Calculated properties

| crystal | space group | case | method | remark | result |
|---|---|---|---|---|---|
| Cu3Au-type Mn3Sb | - | - | r2SCAN+rVV10 | - | net magnetic moment μ 2.79 μB/atom |
| Hf3ZrTi2N6 | P4/mmm | neutral Zr-on-Ti antisite, 48-atom cell, from the pure elements | r2SCAN | - | ΔE_f -0.05 eV |
| Al3CuPt4Sr2 | P-4m2 | neutral vacant Al site (4-fold site), periodic cell with 30 atoms | MS0 | - | density of electronic states g(E) within roughly 0.4 eV on either side of the Fermi level 0.398 states/eV per atom |
| ordered PtSe1.4Te0.6 | P1 | P at the Te position (site 3 of 3), on 1 of 6 sublattice sites | PET-OMat-S (machine-learned potential) | doubtful: it includes the strain energy of another functional's geometry | substitution energy 0.37 eV |
| V2MnBaLi2O8 | P-3 | neutral vacant Li site, periodic cell with 42 atoms | PBEsol | - | total spin moment m_s of the cell 14 Bohr magnetons; highest spin magnetic moment among all atomic sites 3.716 Bohr magnetons |
| cobalt distannide | I4/mcm | Ta at the Sn position, on 1 of 16 sublattice sites | r2SCAN | - | density of electronic states g(E) within roughly 0.4 eV on either side of the Fermi level 0.504 states/eV per atom |
| CuMgAs | P63mc | (10-10) surface plane, 17.7 Å thick film | HSE06 | doubtful: it includes the strain energy of another functional's geometry | specific surface energy 1.08 J/m2 |
| antimony sulfide iodide | C2/m | Br at the I position, on 1 of 12 sublattice sites | SevenNet-0+D3(BJ) (machine-learned potential) | - | substitution energy -0.23 eV |